According to GGA-PBEsol, Ni3Al in Pm-3m (L12 structure, in tension along [100], other stresses relaxed) (remark: past the first instability in PBEsol) has a distance between the Ni-Ni neighbours that the load stretches most (at 12.5% tensile strain) of 2.609 Å, a distance between the Ni-Ni neighbours that the load stretches most (at 15% tensile strain) of 2.637 Å, a distance between the Ni-Ni neighbours that the load stretches most (at 17.5% tensile strain) of 2.667 Å, a distance between the Ni-Ni neighbours that the load stretches most (at 20% tensile strain) of 2.698 Å, a distance between the Ni-Ni neighbours that the load stretches most (at 22.5% tensile strain) of 2.729 Å and a distance between the Ni-Ni neighbours that the load stretches most (at 25% tensile strain) of 2.761 Å.